DFT results

Compound; Space group; System; Method; Result
Cr6PdGa4; I4/mmm; -; DFT-r2SCAN; "maximum local moment m_max 2.67 μB; net magnetization 0.00 T; modulus of the electron spin polarization P(EF) 0.00 %; magnetic energy difference ΔE = E_other − EFM (lowest-energy other order) -264 meV per magnetic atom"
Al2O3(CO2); P6_3/mmc; -; r2SCAN+rVV10; calculated minimum direct energy gap 5.24 eV
YRhSe3; Pnma; no spin; r2SCAN+rVV10; "crystallographic density Dx 6.92 g/cm³; cohesive energy of the solid 4.98 eV atom⁻¹"
YNiHfN3; Fddd; -; DFT-r2SCAN; calculated E_gap 0.00 eV
Sc2IrO5; R-3m; -; DFT-r2SCAN; "crystallographic density Dx 5.37 g/cm³; energy above the lowest-energy combination of other phases 260 meV/atom; cohesive energy of the solid 6.18 eV atom⁻¹; electronic density of states at the Fermi level N(EF) 0.23 per eV per atom"
VNiSi; Pnma; -; DFT-r2SCAN; "maximum local moment m_max 1.33 μB; net magnetization 0.00 T; modulus of the electron spin polarization P(EF) 0.00 %; magnetic energy difference ΔE = E_other − EFM (lowest-energy other order) -40 meV per magnetic atom"
VSb2O6; P-31m; start: HSE06; DFT (HSE06); bandgap of the HSE06 calculation used as input to G0W0 1.25 eV
CdZnSb2; P2_1/m; -; DFT-r2SCAN; "elastic shear modulus 19 GPa; Young's modulus of elasticity 48 GPa"